Calculated properties

At the r2SCAN level, MgCdSe2 (space group R3m) shows a temperature coefficient of the band gap at 300 K of -0.61 meV/K, a band gap ZPR of -98 meV, a band-gap renormalisation ΔEg at T = 300 K of -235 meV, a change in band gap from 0 to 300 K of -137 meV and an average ion-clamped dielectric constant of 5.20.
At the HSE06 with spin–orbit coupling level, BaSrGaGeN (space group P21/m) shows a thermopower S at 300 K (undoped, direction of third-highest electrical conductivity) of -344 μV K⁻¹, a thermopower S at 600 K (undoped, direction of third-highest electrical conductivity) of -275 μV K⁻¹ and a thermopower S at 900 K (undoped, direction of third-highest electrical conductivity) of -252 μV K⁻¹.
At the r²SCAN and HSE06 level, Ca3Fe2N4 (space group Imm2) shows a maximum thickness-shear-mode (TSM) coupling coefficient k² of 8.3 %, a maximum clamped-film piezoelectric constant e31,f of 1.29 C/m2 and a highest figure of merit for piezoelectric energy harvesting of 13.7 GPa.
According to r2SCAN, CuPN2 (space group I-42d) has a highest polar LO phonon frequency of 1113 cm^-1.
At the HSE06 with spin–orbit coupling level, CaSn4Te5 (space group Immm) shows an undoped conductivity σ divided by scattering time τ at 300 K of 0.00040 ×10¹⁸ per Ω m s, an undoped conductivity σ divided by scattering time τ at 600 K of 0.066 ×10¹⁸ per Ω m s and an undoped conductivity σ divided by scattering time τ at 900 K of 0.54 ×10¹⁸ per Ω m s.
According to r2SCAN, W3Te2Se4 (space group P-6m2) has a Kurtz–Perry effective second-harmonic generation coefficient dKP of 12.3 pm/V, a max. d_SHG (all polarizations parallel) of 17.8 pm/V and a nonlinear optical Miller delta δM of 0.008 pm/V.
According to r²SCAN+rVV10, Ba3As2P (space group P-62m) has a largest phonon frequency in the Brillouin zone of 417 cm^-1, a centroid of the phonon DOS of 119 cm^-1, a TD derived from the average phonon frequency of 228 K, a largest gap in the vibrational density of states (VDOS) of 193 cm^-1, an E_ZPE of 22.1 meV per atom and an isochoric specific heat capacity (298 K) of 0.244 J/g·K.
At the HSE06 with spin–orbit coupling level, conduction electrons in BaPt2P3 (space group P21/c) shows a (PF/τ)_max (300 K) of 9.1 ×10¹⁰ W/(m K² s), a (PF/τ)_max (600 K) of 23 ×10¹⁰ W/(m K² s) and a (PF/τ)_max (900 K) of 33 ×10¹⁰ W/(m K² s).
At the r²SCAN+U level, W(PO4)F (space group C2/c) (evaluated at temperature T = 300 K) shows a frequency ω at which the normalized cumulative κL of 100 nm grains reaches 50% of 69 cm^-1 and a frequency ω at which the normalized cumulative κL of 100 nm grains reaches 90% of 276 cm^-1.
According to HSE06 with spin–orbit coupling, conduction electrons in NaZn(CO3)(OH) (space group Pc) has a 900 K Seebeck coefficient when doped to 1e+18 carriers per cubic centimeter of -555 μV K⁻¹, a 900 K Seebeck coefficient when doped to 1e+19 carriers per cubic centimeter of -358 μV K⁻¹ and a 900 K Seebeck coefficient when doped to 1e+20 carriers per cubic centimeter of -173 μV K⁻¹.
According to r2SCAN, CaYAgSe2S (space group Cmcm) (remark: has imaginary modes; without LO-TO splitting) has an ω_max(Γ) of 250 cm^-1.
At the r2SCAN level, Cu2HgSiS4 (space group I-42m) shows a dE_g/dT due to thermal expansion at 300 K of -0.19 meV/K, a zero-point lattice expansion (ZPLE) contribution to the band gap ZPR of -31 meV and a thermal expansion contribution to the band gap renormalization at 300 K (including zero-point expansion) of -69 meV.